crystal, symmetry, method, volume [Å3/atom]
Sn2Ag2Te3, "P21/c, #14", r2SCAN+rVV10, 29